{"formula": "Hf2PtS4Se2", "sg": "P3m1", "xc": "rVV10", "average electron effective mass [m_e]": 0.52}
{"formula": "PtAg5", "sg": "P-6m2", "xc": "r2SCAN", "mean atomic volume [Å3/atom]": 16.8}
{"formula": "potassium metagallate (KGaO2)", "sg": "P63/mmc", "xc": "PBEsol", "C33 [GPa]": 237.6, "C44 [GPa]": 49.81, "isotropic Poisson ratio (VRH)": 0.282, "longitudinal wave velocity of the polycrystalline aggregate [km s⁻¹]": 6.419, "transverse sound velocity vt of the polycrystalline aggregate [km s⁻¹]": 3.538, "Debye temperature derived from elastic moduli [K]": 511.5}
{"formula": "Zr2Pd4HgAu", "sg": "Cmmm", "xc": "RPA@r2SCAN", "formation energy per atom [eV per atom]": -0.68}
{"formula": "Sr2Al3Zn", "sg": "R-3m", "xc": "PBEsol", "K0 [GPa]": 50}
{"formula": "La2NiSi", "sg": "R3m", "xc": "PBEsol", "formation energy per atom [eV per atom]": -0.55}
{"formula": "Ti2Ru3Al", "sg": "P4/mmm", "case": "+2.4% (001) biaxial strain", "xc": "PBEsol", "remark": "without LO-TO splitting", "highest-frequency Γ mode without LO–TO splitting [cm⁻¹]": 372}
{"formula": "TiIn", "sg": "P21/m", "xc": "PBEsol", "remark": "doubtful: it relaxed to a cell whose proportions differ from the given one's by over 8%", "λe-ph": 0.358, "mean free path le of conduction electrons at 300 K [nm]": 3.813}